In-doped 3C-SiC (F-43m) with 6.25% of the C sites substituted (3.0×10²¹ cm⁻³), regularly spaced neutral dopants, constrained to the pristine r2SCAN cell, no SO coupling by TASK on r2SCAN geometries (remark: not checked against measurements; the valence band edge is ill-defined) -> calculated mean energy of the minority-spin In p level in the gap (above the valence band edge) 1.59 eV, calculated bottom of the minority-spin In p level in the gap (above the valence band edge) 1.08 eV, calculated top of the minority-spin In p level in the gap (above the valence band edge) 2.07 eV, filling of the minority-spin In p level in the gap 75 %, share on In of the minority-spin In p level in the gap 32 %